Computed values

We ran r²SCAN on CaRhAs (space group I41md) and found that its energy of formation is -0.98 eV per atom.
When MgZr3 (space group Pmmn) is calculated with r²SCAN, the unscreened plasma energy of free electrons is 2.25 eV, the least unscreened plasma energy over polarisations is 2.12 eV, the lowest plasmon is 15.00 eV, the plasmonic quality −ε1/ε2 at 633 nm is 0.07, the sunlight absorbed by an opaque piece is 38 % and the daylight through a 10 nm film is 19 %.
When MgPd₇Cu₄ (space group #2) is calculated with r²SCAN, the mean Bader charge (Mg) is 1.61 e, the mean Bader charge (Pd) is -0.35 e and the mean Bader charge (Cu) is 0.20 e.
We ran r2SCAN+U on LiBiCu₂F₈ (space group #97) and found that its sizes of spin moments (with spin-orbit coupling, Cu) is 0.79 μB.
When Na₃TlCl₆ (space group #5) is calculated with r2SCAN+rVV10, the volume is 25.4 Å³ per atom.
We ran r2SCAN+rVV10 on CaAgBi₂ (space group #123) and found that its mean Bader basin volume (Ca) is 14.3 Å³, its mean Bader basin volume (Ag) is 24.1 Å³ and its mean Bader basin volume (Bi) is 33.7 Å³.
We ran r²SCAN on Y₅PtSe₄ (space group #139) and found that its electrons per atom (filled shells, Y 4d) is 2.1, its electrons per atom (filled shells, Pt 5d) is 9.0, its band centre from the Fermi level (filled shells, Pt 5d) is -3.49 eV, its electrons per atom (filled shells, Se 4p) is 4.6 and its band centre from the Fermi level (filled shells, Se 4p) is -4.98 eV.
We ran r²SCAN on La₃Ni₂In₃ (space group #189) and found that its volume is 25.1 Å³ per atom.